DFT results

With r2SCAN, we obtain for the (211) surface of ScPd2Pb (Fm-3m) a γ_surf of 1.20 J/m2.
Calculations on the (11-21) surface of Cs2C2 (P-62m) with r2SCAN yield a γ_surf of 0.24 J/m2.
Calculations on Zr6N7(001) surface (#63) with r2SCAN yield a γ_surf of 1.48 J/m2.
Calculations on α-PbO2-type TiO2(121) surface with r2SCAN yield a γ_surf of 1.17 J/m2. Measurements on TiO2 (rutile, P42/mnm) find a mean surface energy of 2.2 J/m² (calorimetry).
Calculations on the (051) surface of TaMn2Fe6 (Imm2) with r2SCAN yield a γ_surf of 2.50 J/m2.
With r2SCAN, we obtain for Cr6CN3(11-26) surface (#146) a γ_surf of 1.79 J/m2.
With r2SCAN, we obtain for CoTcO3(01-15) surface (#148) a γ_surf of 1.33 J/m2.
Calculations on Ti4Co2Pd3Sn4(001) surface (#137) with r2SCAN yield a γ_surf of 1.50 J/m2.